First-principles data

Compound, Symmetry, Case, Method, Result
Ru2P, Fm-3m, "(111) surface, 6.3 Å film", r²SCAN+rVV10, workfunction 4.75 eV
MAX-phase Mo2GaC, -, "neutral vacant Ga site, 32-atom cell", DFT (PBEsol), electronic density of states near the Fermi level (within about 0.4 eV) 0.568 states/eV per atom